r²SCAN gives the (0001) face of Au2Al3Pb (P-3m1) a surface formation energy of 0.24 J m⁻². r²SCAN+rVV10 gives the (1 1 -2) face of GaAl3Te6 (P1) a surface formation energy of 0.49 J m⁻². r²SCAN+rVV10 predicts that the (110) surface of BaHgS2 (Pmc21) has a surface formation energy of 0.63 J m⁻². r²SCAN predicts that the (11-20) surface of TbY3Au2As4 (P63/mmc) has a surface formation energy of 1.17 J m⁻².